## unsupported 4-cation-layer (101) slab cleaved from ferroelectric o-HfO2 (Pca21), polar axis c, bare
r2SCAN+rVV10 results
remark: not checked against measurements
average net cation charge from Bader analysis in cation layer 1, counted from the face with positive bound charge: 2.57 e
average net cation charge from Bader analysis in cation layer 2, counted from the face with positive bound charge: 2.64 e
average net cation charge from Bader analysis in cation layer 3, counted from the face with positive bound charge: 2.64 e
average net cation charge from Bader analysis in cation layer 4, counted from the face with positive bound charge: 2.58 e

## freestanding (110)-oriented tetragonal Hf0.5Zr0.5O2 (P42/nmc) thin film with a thickness of 6 cation layers, indexed on a 3.6 × 3.6 × 5.2 Å cell, Hf and Zr in alternate planes, with 1 × (O replaced by 2 F) on each face per 26 Å² cell
r2SCAN+rVV10 results
remark: not checked against measurements; it may have no barrier to the lower form; only metastable
mean QTAIM charge of the cations in cation plane 1 from the surface with the higher vacuum level: 2.68 e
mean QTAIM charge of the cations in cation plane 2 from the surface with the higher vacuum level: 2.67 e
mean QTAIM charge of the cations in cation plane 3 from the surface with the higher vacuum level: 2.67 e
mean QTAIM charge of the cations in cation plane 4 from the surface with the higher vacuum level: 2.68 e
mean QTAIM charge of the cations in cation plane 5 from the surface with the higher vacuum level: 2.67 e
mean QTAIM charge of the cations in cation plane 6 from the surface with the higher vacuum level: 2.68 e

## unsupported 6-cation-layer (010) slab cleaved from ferroelectric o-ZrO2 (Pca21), polar axis c, with 4 H2O taken up on each face per 27 Å² cell
r2SCAN+rVV10 results
remark: not checked against measurements; some molecules are loosely bound and turn easily; sensitive to the arrangement of H
mean QTAIM charge of the cations in cation plane 1 from the surface with the higher vacuum level: 2.69 e
mean QTAIM charge of the cations in cation plane 2 from the surface with the higher vacuum level: 2.68 e
mean QTAIM charge of the cations in cation plane 3 from the surface with the higher vacuum level: 2.68 e
mean QTAIM charge of the cations in cation plane 4 from the surface with the higher vacuum level: 2.68 e
mean QTAIM charge of the cations in cation plane 5 from the surface with the higher vacuum level: 2.68 e
mean QTAIM charge of the cations in cation plane 6 from the surface with the higher vacuum level: 2.71 e